First-principles data

With rev-vdW-DF2, we obtain for a sheet of SnGeS2 (-0.75% uniaxial strain in its plane, at right angles to a shortest lattice vector) an electron affinity (EA) of 3.97 eV. With rev-vdW-DF2, we obtain for GeBiSb3Te7 [P3m1] (+0.5% biaxial strain in the (0001) plane) a unit cell dimension a of 4.347 Å, a lattice constant c of 23.61 Å, a density ρ of 6.621 g/cm³, an average nearest-neighbor distance of 3.049 Å, a shortest Sb–neighbor distance in the first coordination shell of 3.032 Å and a distance from Sb to its farthest first-shell neighbor of 3.202 Å. Calculations on SnMg2SiP4 [C2] with MACE-MPA-0 (machine-learned potential) yield a heat of formation of -0.39 eV/atom. Calculations on Heusler Co2MnSb with PBE yield a volume of 13.6 Å^3/atom. With PBE, we obtain for SnSi5C6 [R3] an effective mass of electrons of 0.40 m₀. Calculations on ZnSi2O5 [Cmcm] with HSE06@PBE yield a computed minimum direct band gap of 6.315 eV. Calculations on Si3CGe2 [P3m1] (+1.5% biaxial strain in the (0001) plane) with PET-OMat-S (machine-learned potential) yield a volume of 18.2 Å^3/atom. Calculations on BiCs4SbCl12 [P-3m1] with MACE-MPA-0 (machine-learned potential) yield a C44 of 1.74 GPa. Calculations on Si2CGe [R3m] (ε_biax = +1.5% in the (0001) plane) with PET-OMat-S (machine-learned potential) yield an elastic strain energy of 4.539 meV atom⁻¹ and an average in-plane stress (σxx + σyy)/2 (tensile > 0) of 2.983 GPa. Calculations on VBiC2 [P63mc] with PBE+D3(BJ) yield a minimum optical phonon frequency ω_min at the Γ point (imaginary modes negative) of -26.29 cm⁻¹. With MACE-MPA-0 (machine-learned potential), we obtain for Pt2PbO3 [Cmmm] (remark: without LO-TO splitting) a top zone-centre optical mode of 602 cm⁻¹. With PBE, we obtain for PdPtSe2S2 [P21] (under uniaxial strain of +1.5% in the [100] direction) (remark: doubtful: the gap is so narrow that the bands may be crossed or inverted) a computed bandgap of 0.03 eV. Calculations on an ultrathin sheet of molybdenum diselenide (MoSe2) (strained +2.25% along both in-plane axes) with LDA yield an ionization potential (IP) of 5.68 eV. Calculations on SnPbBa2O6 [C2/m] with MACE-MPA-0 (machine-learned potential) (remark: without LO-TO splitting) yield a top zone-centre optical mode of 638 cm⁻¹. Calculations on ordered TiSe0.5S0.5 [Imm2] (ε_biax = -1.5% in the (100) plane) with PBEsol (remark: doubtful) yield a DOS within ~0.2 eV of EF of 0.210 states/eV per atom. With PBE+U, we obtain for Cs2GdAu7 [Cmcm] a volume of 28.5 Å^3/atom.